Computed values

α-cristobalite SiO2(101) with 4.9 single silanols per nm², O atom (in Cl3HfOZn; bonded to Zn and Hf) of the adsorbed product of the step Zn-O-H* + HfCl4 → Zn-O-HfCl3* + HCl (earlier: ZnMe2 binds at O-H and loses Me as CH4, then H2O replaces the grafted group's Me with OH, releasing CH4), coverage 0.61 per nm²
functional: r2SCAN on r2SCAN+rVV10 geometries
remark: the product may have lower forms
Bader charge on O in the ground state: -1.17 e
atoms-in-molecules (AIM) charge on O with the core vacancy present and its charge counted: -0.70 e
number of electrons gained by the adsorbate on core-hole formation from Bader analysis, which overestimates the charge transfer: 0.13